First-principles data

Within r²SCAN, the Σ11 (113) symmetric tilt grain boundary about the [1-10] axis in fluorite CoSi2, with Ru substituting for Si (1.07 solute atoms per nm²) (remark: not checked against measurements) is found to have a segregation energy from the same sort of site in bulk CoSi2 (negative if bound) (most stable site) of -1.00 eV.